DFT results

Q: What does HSE give for the Ni_Ti defect in anatase titanium(IV) oxide (charge +2, spin 1, about C2 symmetry, nucleus: Ni with 6 O at 1.84 to 1.86 Å, part of the defect, 1.84 Å from the atom with the most spin) (remark: a lower, rearranged state exists)?
A: The site spin magnetisation (Voronoi-cell integration) is 0.003 electrons, the local s-channel spin population (PAW-sphere projection) is -0.005 electrons, the PAW-sphere p spin population of the atom is -0.009 electrons and the Nd↑ − Nd↓ in the atom's PAW sphere is 0.010 electrons.

Q: What does HSE give for the (Lu_Hf–V_O) defect complex in monoclinic hafnium(IV) oxide [P21/c, monoclinic] (charge 0, spin 1/2, on the O site with 3 Hf at a mean 2.08 Å, about C1 symmetry, nucleus: Hf with 6 O at 2.03 to 2.22 Å, with the most spin)?
A: The site spin magnetisation (Voronoi-cell integration) is 0.290 electrons, the local s-channel spin population (PAW-sphere projection) is 0.005 electrons, the PAW-sphere p spin population of the atom is 0.009 electrons and the Nd↑ − Nd↓ in the atom's PAW sphere is 0.112 electrons.

Q: What does DD-PBE0 on HSE06 geometries give for the (Be_Si–Mg_Si) defect complex in 4H-carborundum [P63mc, hexagonal] (4H polytype, charge 0, spin 1, on the hexagonal site of Si and the hexagonal site of Si, about C1 symmetry, nucleus: Si with 4 C at 1.84 to 1.90 Å, 1.87 Å from the atom with the most spin) (remark: may be spin-contaminated)?
A: The site spin magnetisation (Voronoi-cell integration) is 0.007 electrons.

Task: estimate the DD-PBE0 on HSE06 geometries result for Au on Si's site next to interstitial Li in diamond cubic Si [Fd-3m] (charge 0, spin 1, about C3v symmetry, nucleus: Au with 4 Si at 2.36 to 2.45 Å and 1 Li at 2.48 Å, part of the defect and with the most spin) (remark: the ground state is unsure).
Answer: site spin magnetisation (Voronoi-cell integration) 0.326 electrons